crystal & case & theory & remark & A_iso(⁴⁷Ti) [MHz] & A_dip(⁴⁷Ti) (A∥ = A_iso + 2A_dip) [MHz] \\
\hline
anatase titania & Ni-on-Ti substitution, charge -2, spin 1, about D2d symmetry, nucleus: Ti with 6 O at 1.86 to 2.03 Å, 2.99 Å from the atom with the most spin, mean of 4 alike & PBEsol on HSE06 geometries & hardly checked against measurements for such a metal & 0.45 & -0.19 \\